Computed values

At the r2SCAN level, Ca₄As₂HBr (#160) (30% unlike-species pairs, R3m ordering) (remark: doubtful: the cell's symmetry or starting geometry may have kept it from a lower structure) shows a calculated energy band gap of 0.00 eV.
At the WC level, TaCu2 (Fd-3m) (+1.6% biaxial strain in the (110) plane) shows a calculated energy band gap of 0.00 eV.
At the HISS level, Ge₂H₁₂B₂N₂ (#14) shows a calculated energy band gap of 5.58 eV.
According to PBEsol, Sr₂HfSe₄ (#139) (remark: doubtful: the gap is so narrow that the bands may be crossed or inverted) has a calculated energy band gap of 0.10 eV.
According to HSE06, YMn3Ga9 (C2/m) (-1.5% uniaxial strain along [001]) has a calculated energy band gap of 0.00 eV.
At the M06-HF level, Cd₃HgSSe₃ (#6) shows a calculated energy band gap of 6.02 eV.
According to sX-LDA, FrRb₂TaTe₄ (#111) (67% unlike-species pairs, P222 ordering) has a calculated energy band gap of 1.70 eV.
At the HSE06 level, orthorhombic-I ZrO2 (Pbca) (+3% shear strain between [010] and [001]) shows a calculated energy band gap of 5.39 eV. As measured, unstrained ZrO2 (phase not stated) has a band gap of 5.8 eV.
According to r2SCAN, A15 V₃Ir (#223) (shear strain of +1.5% between the [110] and [001] directions) has a calculated energy band gap of 0.00 eV. Experiment gives unstrained V3Ir (A15, Pm-3n) a band gap of 0 eV (a metal, no gap).
At the TPSS level, CsKAs3 (Fmmm) (on the lattice of CsKSb3) shows a calculated energy band gap of 0.61 eV.
According to PBEsol, ordered RuAs₁.₅P₀.₅ (#6) has a calculated energy band gap of 0.32 eV.
According to HISS, NbCo₂ (#194) has a calculated energy band gap of 0.00 eV. When NbCo2 (MgCu2 type, Fd-3m) is measured, the band gap is 0 eV (a metal, no gap).
At the HSE06+D3(BJ) level, SrClI (C2/m) (on the lattice of CaClI) shows a calculated energy band gap of 5.00 eV.
According to r²SCAN0, Ba₅Sb₂OSe (#123) has a calculated energy band gap of 1.95 eV.
According to SG4, RbUO₃Cl (#11) (uniaxial strain ε = +3% along [100]) has a calculated energy band gap of 1.86 eV.
At the vdW-DF-cx level, ScOF (#59) shows a calculated energy band gap of 4.59 eV.